First-principles data

- Bi4AgF13 [I-4]: r²SCAN rms atomic displacement of silver per Cartesian direction at 0 K 0.052 Å, rms atomic displacement of bismuth per Cartesian direction at 0 K 0.033 Å, rms atomic displacement of fluorine per Cartesian direction at 0 K 0.065 Å
- Ba2MgGe2O7 [P-421m]: r²SCAN highest polar LO phonon frequency 853 cm-1